trigonal Sr<sub>3</sub>TaTi<sub>2</sub>O<sub>9</sub> (P-3m1), neutral antisite Ta on the Sr sublattice (site 1 of 2), 45-atom supercell
functional: r2SCAN
average outward displacement of the defect's nearest neighbors: 0.004 Å
maximum host-atom displacement: 0.312 Å

ScAu4Zn2Al (R-3m), neutral Au-on-Sc antisite, 32-atom cell
functional: r2SCAN
average outward displacement of the defect's nearest neighbors: 0.015 Å
maximum host-atom displacement: 0.152 Å

trigonal PtSeTe (P3m1), neutral Te vacancy (site 4 of 4), 36-atom supercell
functional: r2SCAN+rVV10
average outward displacement of the defect's nearest neighbors: 0.009 Å
maximum host-atom displacement: 0.072 Å

orthorhombic MgY<sub>3</sub>Ir<sub>2</sub>RhZn<sub>2</sub> (Amm2), neutral Mg vacancy, 36-atom supercell
functional: r2SCAN
average outward displacement of the defect's nearest neighbors: -0.032 Å
maximum host-atom displacement: 0.148 Å

AgCu2BiF8 (I422), neutral F vacancy, 24-atom cell
functional: r2SCAN
average outward displacement of the defect's nearest neighbors: -0.121 Å
maximum host-atom displacement: 0.434 Å

tetragonal RuRhPt<sub>6</sub> (P4/mmm), neutral Ru vacancy, 32-atom supercell
functional: r2SCAN
average outward displacement of the defect's nearest neighbors: -0.029 Å
maximum host-atom displacement: 0.047 Å

rhombohedral Pb<sub>2</sub>CdSnSe<sub>4</sub> (R-3m), neutral Se vacancy (next to 3 Cd and 3 Pb), 32-atom supercell
functional: HSE06
average outward displacement of the defect's nearest neighbors: -0.042 Å
maximum host-atom displacement: 0.350 Å

tetragonal ordered BaMg<sub>0.5</sub>Zn<sub>1.5</sub>Al<sub>2</sub> (P-4m2), neutral Al vacancy (site 1 of 3), 30-atom supercell
functional: r2SCAN
average outward displacement of the defect's nearest neighbors: 0.061 Å
maximum host-atom displacement: 0.215 Å

NaHF2 (Pnnm), neutral H vacancy, 32-atom cell
functional: PBEsol
average outward displacement of the defect's nearest neighbors: -0.157 Å
maximum host-atom displacement: 0.157 Å

rock salt uranium monoantimonide, neutral antisite U on the Sb sublattice, 32-atom supercell
functional: PBEsol
average outward displacement of the defect's nearest neighbors: -0.491 Å
maximum host-atom displacement: 0.491 Å

tetragonal HfNi<sub>2</sub>ZnAl<sub>4</sub> (I4/mmm), neutral Hf vacancy, 32-atom supercell
functional: r2SCAN
average outward displacement of the defect's nearest neighbors: -0.048 Å
maximum host-atom displacement: 0.122 Å

Ca2Cu3ZnGa4 (P-4m2), neutral Ga vacancy (site 1 of 3), 30-atom cell
functional: r2SCAN
average outward displacement of the defect's nearest neighbors: -0.092 Å
maximum host-atom displacement: 0.253 Å